First-principles data

tetragonal ZrOS (#129), +1% uniaxial deformation along [110]; PW91; computed band gap: 0.75 eV
HfNiSi2 (Pmn21), +2.25% biaxial strain in the (001) plane; r2SCAN meta-GGA; computed band gap: 0.00 eV
Sb<sub>4</sub>Se<sub>3</sub>Te<sub>3</sub> (#5); HSE06@PBE; computed band gap: 0.48 eV; vs measured: Sb2Se1.5Te1.5 (alloy): optical gap = 0.09 eV (optical properties)
H2PbAlO2F3 (P-1), +2.4% biaxial strain in the (001) plane; DFT (PBE); computed band gap: 4.55 eV
TiWTe8 (P422), -1.2% biaxial strain in the (001) plane; DFT (PBE); computed band gap: 0.00 eV
SiGe (Pmma); B3PW91; computed band gap: 1.36 eV; vs measured: Si0.5Ge0.5 (alloy, amorphous): optical gap = 1.45 eV (film, hydrogenated a-Si,Ge:H, about 50 at.% Ge, glow discharge, Tauc plot)
MgSn<sub>5</sub>O<sub>6</sub> (#99), (001)-plane biaxial strain: +2.25%, cell clamped out of plane; HSE06@PBE; computed band gap: 1.36 eV
In<sub>6</sub>Sb<sub>5</sub>N (#157); rev-vdW-DF2; computed band gap: 0.00 eV
PbK<sub>4</sub>O<sub>4</sub> (#2), P = 1.5 GPa; HSE06@PBE; computed band gap: 3.33 eV
Cd<sub>2</sub>AsCl (#166); PBEsol+D3; computed band gap: 0.00 eV
AlNiCu<sub>2</sub> (#225), cell parameters taken from Cu<sub>2</sub>NiSn; optB88-vdW; computed band gap: 0.00 eV
In<sub>2</sub>AgLiS<sub>4</sub> (#82), cell parameters taken from LiAgIn<sub>2</sub>Se<sub>4</sub>; DFT (PBEsol); computed band gap: 0.95 eV